Calculated properties

Q: What does r2SCAN+U give for LiNpF4 (#15)?
A: The heat of formation is -3.81 eV per atom.